Simulation summary

LuAgCu$_3$In$_3$Si$_4$S$_{16}$ [P$\bar{4}$]
functional: the study of doping limits (r2SCAN, against HSE06's band edges)
p-type Fermi-level pinning energy above the valence-band maximum: 1.22 eV
E$_{CBM}$ − E$_{pin}$ for n-type doping: 1.27 eV
lower of the two doping limits, each measured into the gap from its band edge: 1.22 eV